Simulation summary

Task: estimate the HSE06 result for Pd5AuBi in P4/mmm.
Answer: computed electronic band gap 0.0 eV